monoclinic C₁₇H₁₀BrNO₄ (P2₁, #4) by r2SCAN+rVV10 → nitrogen 2p occupation number per atom 1.8, mean energy of the filled nitrogen 2p states measured from the valence band edge -7.93 eV, bromine 4p occupation number per atom 5.0, mean energy of the filled bromine 4p states measured from the valence band edge -2.05 eV
hexagonal CsRbY₂S₄ (P6̄m2, #187) by r2SCAN+rVV10 → cesium 5p occupation number per atom 5.9, mean energy of the filled cesium 5p states measured from the valence band edge -7.91 eV, rubidium 4p occupation number per atom 6.0, mean energy of the filled rubidium 4p states measured from the valence band edge -10.07 eV, yttrium 4d occupation number per atom 1.7, sulfur 3p occupation number per atom 5.0
monoclinic K₂AgIn₃Se₆ (C2/c, #15) by r2SCAN+rVV10 → indium 5p occupation number per atom 1.6, selenium 4p occupation number per atom 4.7, mean energy of the filled selenium 4p states measured from the valence band edge -1.89 eV
rhombohedral Sc₃AgC (R3̄c, #167) by DFT (r2SCAN) → scandium 3d occupation number per atom 1.8, Sc 3d-band center vs. EF (occupied states) -1.76 eV, silver 4d occupation number per atom 9.7, Ag 4d-band center vs. EF (occupied states) -5.05 eV, carbon 2p occupation number per atom 3.6, C 2p-band center vs. EF (occupied states) -2.38 eV
LaYAu3 (Cmcm) by DFT (r2SCAN) → lanthanum 5d occupation number per atom 2.2, La 5d-band center vs. EF (occupied states) -2.60 eV, lanthanum 4f occupation number per atom 0.2, La 4f-band center vs. EF (occupied states) -2.34 eV, yttrium 4d occupation number per atom 2.1, Y 4d-band center vs. EF (occupied states) -2.56 eV
SrNi3(CO3)4 (R32) by r2SCAN+U → nickel 3d occupation number per atom 8.2, mean energy of the filled nickel 3d states measured from the valence band edge -2.71 eV, carbon 2p occupation number per atom 1.4, mean energy of the filled carbon 2p states measured from the valence band edge -6.64 eV, oxygen 2p occupation number per atom 4.9, mean energy of the filled oxygen 2p states measured from the valence band edge -3.79 eV
trigonal Ta₃NbZn₈ (P3m1, #156) by DFT (r2SCAN) → tantalum 5d occupation number per atom 4.6, Ta 5d-band center vs. EF (occupied states) -1.47 eV, niobium 4d occupation number per atom 4.8, Nb 4d-band center vs. EF (occupied states) -1.43 eV, zinc 3d occupation number per atom 9.9, Zn 3d-band center vs. EF (occupied states) -7.35 eV
orthorhombic Sc₃BC₃ (Cmcm, #63) by DFT (r2SCAN) → scandium 3d occupation number per atom 1.7, boron 2p occupation number per atom 2.3, carbon 2p occupation number per atom 3.5, C 2p-band center vs. EF (occupied states) -2.82 eV